Calculated properties

the reaction CCHCHCHCHC* → CCHCHCHCC* + H* on Pt(111) | RPBE//rev-vdW-DF2 | forward activation barrier from the adsorbed reactant 1.48 eV
reaction Co(Me-amd)2* → Co(Me-amd)* + Me-amd* on Co/Si-terminated CoSi(100) precovered with 14.1 Si per nm², 1.56 nm² cell, Me-amd: N,N'-dimethylacetamidinate | rev-vdW-DF2 (remark: this method missed its lab check on clean surfaces' barriers; the surface itself rearranges; the barrier may be far too high, as the path may not begin at the reactant's lowest pose; the saddle is mainly another motion than the bond's breaking; DFT didn't follow the whole path) | forward activation barrier from the adsorbed reactant 1.17 eV
hydrogen loss from adsorbed CH2CHCHC (CH2CHCHC* → CHCHCHC* + H*) on the Si/Ti-terminated C54-TiSi2(131) slab with bulk axes a < b < c | rev-vdW-DF2 (remark: this method missed its lab check; the barrier may be far too high, as the path may not begin at the reactant's lowest pose) | forward activation barrier from the adsorbed reactant 1.11 eV
the reaction CH3C(CH2)N* → CH2C(CH2)N* + H* on Ni/Si-terminated NiSi(010) (axes b < a < c) | RPBE//rev-vdW-DF2 | forward activation barrier from the adsorbed reactant 0.80 eV
fragmentation of surface-bound Ti(CH3)Cl3 into surface-bound TiCl3 and CH3 on aluminum-terminated Al3Ti(110) with 17.1 predeposited aluminum atoms per square nanometer, 1.4 nm² cell | RPBE//rev-vdW-DF2 (remark: the path may rise further; only an estimate, as no saddle converged; the reactant is unbound in this method, so this means little) | forward activation barrier from the adsorbed reactant 0.28 eV
scission of surface-bound RhCl(PF3)2 into surface-bound RhCl(PF3) and PF3 on Rh(111) predosed with Al to 11.4 atoms/nm², 1.57 nm² cell | rev-vdW-DF2 (remark: this method missed its lab check on clean surfaces' barriers; the surface itself rearranges; the layer rearranges into a lower form than its reference; an adsorbed state may be short-lived; it may split as it lands; counts from the reactant's rearranged layer; the top may be too high, as its layer is in a higher form than the reactant's; the search may have missed a lower arrangement of the layer) | forward activation barrier from the adsorbed reactant 1.11 eV
reaction Mo(N(CH3)2)4* → Mo(CH3NCH2)(N(CH3)2)3* + H* on Si-terminated tetragonal MoSi2(112) precovered with 19.4 Mo per nm², 1.65 nm² cell | rev-vdW-DF2 (remark: this method missed its lab check on clean surfaces' barriers) | forward activation barrier from the adsorbed reactant 0.27 eV | Ea,app (from the gas-phase reactant) -4.86 eV
decomposition of adsorbed CCCH2CC(O)O to adsorbed CCH2CC(O)O and adsorbed atomic carbon on the Ir(100) surface | optB88-vdW//rev-vdW-DF2 (remark: the same calculation in rev-vdW-DF2 missed its lab check) | forward activation barrier from the adsorbed reactant 0.88 eV